With ωB97X-D3(BJ), we obtain for gaseous CoF(OH)⁻ (triplet, anion of: fluoro(hydroxo)cobalt) a harmonic wavenumber (mode 1 of 6 in ascending order) of 151 cm-1, a harmonic wavenumber (mode 2 of 6 in ascending order) of 163 cm-1, a harmonic wavenumber (mode 3 of 6 in ascending order) of 488 cm-1, a harmonic wavenumber (mode 4 of 6 in ascending order) of 606 cm-1, a harmonic wavenumber (mode 5 of 6 in ascending order) of 636 cm-1 and a harmonic wavenumber (mode 6 of 6 in ascending order) of 3859 cm-1.
Calculations on the third intermediate in the aqueous cleavage of the Si-N bond of Si(NH2)2F-NHSiH3 (a cluster model of silicon nitride) by acid hydrolysis with H3O⁺ (4 further explicit waters, etchant at 1 mol/L, associative path; at this point: adduct) with ωB97M-V/SMD//B3LYP-D4 yield a Si-N Wiberg bond order (bond to the leaving group) of 0.45, an intrinsic atomic orbital charge on the central Si of 1.84 e, an intrinsic atomic orbital charge on the leaving N of -0.93 e and a Si-O Wiberg bond order (new bond) of 0.73.
With optB88-vdW//rev-vdW-DF2, we obtain for the reaction tmm* + O* → CH2C(CH)CH2* + OH* on Ru(10-11) (tmm: trimethylenemethane) (remark: the same calculation in rev-vdW-DF2 missed its lab check) an activation barrier from the separately adsorbed reactants of 1.50 eV.
With unimolecular rate theory on ωB97M-V//PBE0-D3(BJ), we obtain for gaseous MoF6 (partial pressure 10 Pa in 100 Pa of N₂) (remark: this method missed its lab check on main-group rates) a log10 of an upper bound on the total one-step unimolecular decomposition rate in s⁻¹ (100 °C) of -29.6, a log10 of an upper bound on the total one-step unimolecular decomposition rate in s⁻¹ (200 °C) of -19.4, a log10 of an upper bound on the total one-step unimolecular decomposition rate in s⁻¹ (300 °C) of -12.8, a log10 of an upper bound on the total one-step unimolecular decomposition rate in s⁻¹ (400 °C) of -8.2 and a temperature at which an upper bound on the total one-step unimolecular decomposition rate reaches 0.01 s⁻¹ of 640 °C.
Calculations on the Σ31 (7-32)[11-2] symmetric tilt grain boundary in bcc Ta with DFT-r2SCAN (remark: not checked against measurements) yield a work of separation of 4.53 J/m².
Calculations on a Ga atom (bonded to 4 O; 2.76 Å from the defect) at interstitial H (charge -1; as H on metal; nearest metals Zn at 1.6 Å, Zn at 2.0 Å, In at 2.7 Å, Ga at 2.8 Å and Zn at 3.1 Å) in a-InGaZnO₄ (cooling rate 270 K/ps) with DFT-r2SCAN (remark: such values missed their lab check; a learned potential made the glass; usually not the lowest form at this charge; includes a lasting rearrangement of the glass) yield a quadrupole coupling C_Q of ⁷¹Ga of -16.3 MHz and a field-gradient asymmetry η of 0.84.
Calculations on a C atom (in C2H6N; bonded to 3 H and N; one of 2 alike) of the adsorbed product of the step SiMe2(NMe2)2 → SiMe2(NMe2)* + NMe2* on pristine α-Al₂O₃(0001) (adsorbate coverage of 0.73 per nm²) with r2SCAN ΔSCF on r2SCAN+rVV10 geometries (remark: not checked against measurements; the product may have lower forms) yield a core-level C 1s binding-energy shift (relative to C bonded to 3 H and N in gaseous SiMe2(NMe2)2) of -1.40 eV, an initial-state part of the C 1s shift (relative to C bonded to 3 H and N in gaseous SiMe2(NMe2)2) of -0.60 eV and a final-state (screening) part of the C 1s shift (relative to C bonded to 3 H and N in gaseous SiMe2(NMe2)2) of -0.80 eV.
Calculations on a nickel-for-zirconium substitution (Ni_Zr) in t-zirconia with DD-RSH-CAM (remark: less sure for a partly filled d or f shell; this method missed its lab check) yield a transition level above valence band (-2/-4) of 6.23 eV and a transition level below conduction band (-2/-4) of 0.44 eV.
Calculations on the aqueous conversion of [VO2(C3H4O4)(H2O)3]⁺ (distorted octahedral, singlet, ligand bound by 1 carboxyl O, protonated at carboxyl O ×2) to [VO(C3H4O4)(OH)2(H2O)2]⁺ (octahedral, singlet, ligand bound by 1 carboxyl O, protonated at carboxyl O ×2) (balanced by liquid water; ligand, in any protonation state: malonate) with PBE0-D3(BJ)/SMD//B3LYP-D4 with no outer waters (remark: not checked against measurements) yield a standard Gibbs energy change at 25 °C of 4.9 kJ/mol.
Calculations on the gas-phase dissociative electron attachment e⁻ + P(SiH3)3 → P(SiH3)2 + SiH3⁻ with PBE0-D3(BJ)//ωB97X-D3(BJ) (remark: not checked against measurements) yield a thermochemical threshold energy at 0 K of 1.77 eV.
With transition-state theory on r2SCAN+rVV10, we obtain for the reaction Si-O + H2 → Si-H + H-O of one molecule with one Si-O bond in BPSG dielectric containing three boron and two phosphorus atoms per 14 silicon atoms (represented by Si₂₈B₆P₄O₇₅) (one site chosen for a low-lying TS, d(Si–O) = 1.61 Å, ∠Si–O–Si = 149°, 4 O on the attacked Si, 2 Si on the leaving O) (remark: not checked against measurements; the glass is a bond-switching model; other bonds change too; may be several orders of magnitude too high; no tunnelling or back reaction) a log10 of the rate constant in s⁻¹ (once the molecule is beside the bond, 25 °C) of -16.0 and a log10 of the rate per bond in s⁻¹ (in equilibrium with the gas at 1 bar, 25 °C) of -25.0.
With ωB97M(2)//PBE0-D3(BJ), we obtain for the gas-phase reaction Hf(OH)(OMe)3 → Hf(OMe)3 + OH (remark: not checked against measurements) a bond dissociation enthalpy at 298 K of 534.7 kJ/mol.
With HSE06 + Boltzmann transport with a constant mean free path, we obtain for CsCl-type IrGa in Pm3̄m (geometry optimized at the r²SCAN level) (remark: the same calculation in r2SCAN missed its lab check; the mean Hall coefficient's sign depends on the scattering that is assumed) an ordinary weak-field Hall coefficient at 295 K (negative if electron-like) of -0.050 ×10⁻¹⁰ m³/C.
With optB88-vdW//rev-vdW-DF2, we obtain for Nb(CH3)3Cl adsorbed on Si-terminated NbSi2(10-12) (remark: the same calculation in rev-vdW-DF2 missed its lab check; some starts fell apart, so it may be short-lived) a formation energy (against Nb(s), CH4(g), HCl(g) and H2(g)) of 0.45 eV.
With scalar-relativistic r2SCAN, we obtain for a single gas-phase pair of neutral Br and Ta atoms (lowest electronic state found, unrestricted calculation) an expectation value of S² (0.8 Å apart) of 0.00, an expectation value of S² (0.9 Å apart) of 0.00, an expectation value of S² (1 Å apart) of 0.00, an expectation value of S² (1.1 Å apart) of 0.00, an expectation value of S² (1.2 Å apart) of 2.01 and an expectation value of S² (1.3 Å apart) of 1.01.
Calculations on gaseous SiMe2(NiPr2) (name: (diisopropylamido)dimethylsilicon) with ωB97M-V//ωB97X-D3(BJ) yield a change in the cation's energy on relaxing from the neutral's geometry of -1.05 eV and a change in the anion's energy on relaxing from the neutral's geometry of -0.78 eV.
Calculations on carbon diffusing interstitially in iridium in Fm3̄m with r2SCAN + harmonic transition-state theory (remark: this method missed its lab check on diffusivities) yield a log10 of the diffusivity in m²/s (100 °C) of -27.2, a log10 of the diffusivity in m²/s (400 °C) of -17.8, a log10 of the diffusivity in m²/s (800 °C) of -13.5, an activation energy of diffusion (Arrhenius slope at 400 °C) of 1.55 eV and a log10 of the diffusion prefactor D0 in m²/s (400 °C) of -6.2.
With RPBE//rev-vdW-DF2, we obtain for I adlayer on the Al-terminated Ni₂Al₃(101̄1) surface (in-plane cell area 1.21 nm²) (remark: not checked against measurements) a mean formation energy per adsorbate (5.8 per nm², against I2(g)) of -1.48 eV, a mean formation energy per adsorbate (6.6 per nm², against I2(g)) of -1.30 eV and a mean formation energy per adsorbate (7.4 per nm², against I2(g)) of -1.19 eV.
With HSE06-D3(BJ)//r2SCAN+rVV10, we obtain for the reaction HfCpCl3 → Hf(C5H5)Cl2* + Cl* (HfCpCl3 = trichloro(cyclopentadienyl)hafnium) on amorphous MoO₃ with 4.1 × 10¹⁴ OH/cm² (model of Mo native oxide) (A = 1.46 nm² per cell) (remark: r2SCAN+rVV10 missed its lab check on barriers; from a constrained structure, not a true saddle; one patch of a glass that a learned potential made) an activation barrier (from the adsorbed state) of 0.23 eV and a transition-state energy (relative to the separated reactants) of -0.65 eV.
With DFT-r2SCAN, we obtain for the germanium–nitrogen complex (Ge_In–N_O) in c-indium oxide (0 charge state, on the 6-fold coordinated In site (In–O = 2.18 Å)) (remark: such values missed their lab check) an initial-state O 1s binding-energy shift from the perfect crystal (one atom 3.7 Å from the defect's centre) of -0.20 eV and an initial-state O 1s binding-energy shift from the perfect crystal (one atom 4.9 Å from the defect's centre) of 0.16 eV.
Calculations on gaseous Ta(NEtMe)3⁻ (doublet, anion of: tris(ethylmethylamido)tantalum) with ωB97X-D3(BJ) (remark: the ion is at best metastable) yield a zero-point energy of 8.940 eV.
Calculations on an inhibitor layer of trimethoxy(phenyl)silane (bound by SiPh(OMe)3 + H* → SiC8H11O2* + CH4O) on methylated amorphous SiO2 (a model of SiOCH), with 2.8 Si-CH3 and 1.4 OH per nm² (1.45 nm² cell) with rev-vdW-DF2//r2SCAN+rVV10 (remark: r2SCAN+rVV10 missed its lab check on layers' densities and losses; another form might fill its gaps; one patch of a glass that a learned potential made; the slab may have a lower form; this layer may not form) yield a saturation coverage (until sites run out or further molecules gain over 0.5 eV less than the first) of 0.7 molecules per nm².
With r2SCAN+rVV10, we obtain for one Xe atom in OSG network (SiCOH) of composition Si₂₇C₁₈O₄₅H₅₄ with 1.5 silicon atoms per CH3 group (saddle-point configuration at one amorphous cell's bottleneck, nearest atom 1.8 Å from the bottleneck center in the gas-free matrix, minimum penetrant–matrix distance Xe–H 2.89 Å) (remark: the glass is a bond-switching model; the top is approximate, as no saddle converged) a Bader charge of Xe of 0.03 e, a largest displacement of an atom of the glass of 1.94 Å and a strain energy of the glass of 0.45 eV.
With HISS, we obtain for interstitial cadmium (Cdᵢ) in c-silicon (M_tot = 1 μ_B at q = +1, M_tot = 0 μ_B at q = 0, metastable state at q = 0) (remark: one charge is never the lowest (negative U); such values missed their lab check) an emission width at 0 K (electron capture at charge +1) of 0.04 eV and an emission width at 0 K (hole capture at charge 0) of 0.04 eV.